Calculations on a single nickel adatom on silver (111) subjected to 3% in-plane biaxial compression with r²SCAN+rVV10 yield a shortest adatom–Ag bond length at the saddle point of the hop with the lowest activation energy of 2.48 Å, an adatom height at the transition state of the easiest hop, relative to the clean surface's outermost atom of 1.89 Å, a QTAIM (Bader) charge at the saddle point of the lowest-barrier hop of 0.13 e and a size of the adatom's Hirshfeld spin moment at the activated state of the easiest hop of 1.11 μ_B. Calculations on Si–O bond cleavage in the silicon oxynitride cluster model Si(OSiH₃)₂(NH₂)-OSiH₃ by H₃PO₄ in aqueous solution (with 3 extra explicit water molecules and 1 M etchant, via an associative route) with ωB97M-V/SMD//B3LYP-D4 (remark: this method missed its lab check) yield a free energy of the adduct intermediate relative to the isolated reactants at 25 °C of -21.3 kJ/mol.